First-principles data

When the band of the bend of OH bonded to Si (mixed with the Si-O stretch of OH bonded to Si; the lower in wavenumber of 2 such; 4 modes per cell) at the reacting site before the step O-H* + SiMe3Cl → O-SiMe2Cl* + CH4 on OH-terminated α-cristobalite SiO₂(101) with 4.9 single Si-OH groups per nm² (lateral cell size 1.6 nm²) is calculated with GGA-PBEsol (remark: such values missed their lab check in r2SCAN+rVV10), the harmonic vibrational frequency (intensity-weighted average) is 915 1/cm.

We ran scalar-relativistic LDA on a pair of neutral Rb and Ta atoms in vacuum (energy: CM frame, scattering: classical, potential: repulsive part, state: lowest found) (remark: not checked against measurements) and found that its diffusion cross section at 100 eV is 5.06 Å², its diffusion cross section at 300 eV is 3.21 Å², its diffusion cross section at 1000 eV is 1.80 Å² and its diffusion cross section at 3000 eV is 1.00 Å².

When a stack of monoclinic HfO2(010) between Pt(111) electrodes (at interface 1) is calculated with LAK (remark: one small model of the interface; run without spin; the same calculation in HSE06 failed its lab check), the metal/oxide electron barrier height is 2.38 eV.

We ran RPBE on the (Mn_{Ru} + V_{Ru}) complex in hcp elemental ruthenium [P6₃/mmc, no. 194] (in the lowest-lying minimum on its diffusion path) (remark: a rival form or path lies close; the same calculation in PBEsol missed its lab check) and found that its relaxation volume is -5.0 Å³.

When a Zn atom (neighbours O at 1.95, 1.96 and 2.00 Å; H at 1.58 Å; nearest metal Zn at 2.81 Å; 1.58 Å from the defect) at an O vacancy holding one H (charge -1; as H on metal; the missing O was bonded to 4 Zn; nearest metals Zn at 1.5 Å, Zn at 1.7 Å, In at 2.1 Å, Zn at 2.7 Å and Zn at 3.3 Å) in amorphous 1:1:4 indium-gallium-zinc oxide is calculated with LAK ΔSCF on r2SCAN geometries (remark: not checked against measurements; a learned potential made the glass; it may ionize in a larger cell; metals trap two of the electrons, and in HSE06 such forms are almost never as stable as charge +1; without the cell's charged background, about 0.2 eV higher per unit of positive charge), the Zn 2p core-level binding energy shift relative to the Zn average in the defect-free film is -0.20 eV.

When the decomposition of adsorbed CH₃CH to adsorbed CH₃C and adsorbed H on the nitrogen-terminated (101̄1) face of ε-TaN is calculated with harmonic transition-state theory on rev-vdW-DF2 (remark: this method missed its lab check on barriers), the base-10 logarithm of the forward reaction rate constant in s⁻¹ at 200 °C is 9.9, the base-10 logarithm of the forward reaction rate constant in s⁻¹ at 300 °C is 10.5, the base-10 logarithm of the forward reaction rate constant in s⁻¹ at 400 °C is 10.9 and the log10 of the backward rate constant in site⁻¹ s⁻¹ at 300 °C and unit coverages is 3.3.

When polar orthorhombic (Pca21) HfO2 with In on 3.12% of the cation sites and Nb on 3.12% of the cation sites (stress-free, one quasi-random Hf30InNbO64 cell, single domain, axis 1 the long one and 3 along the polarization as counted from fluorite) is calculated with LDA (remark: not checked against measurements), the elastic tensor component C44 is 95 GPa, the elastic tensor component C55 is 99 GPa and the elastic tensor component C66 is 141 GPa.

We ran optB88-vdW//rev-vdW-DF2 on the reaction CCCHO* → HCO* + C2* on Mo(110) (remark: not checked against measurements) and found that its reaction energy with each species adsorbed separately is -0.47 eV.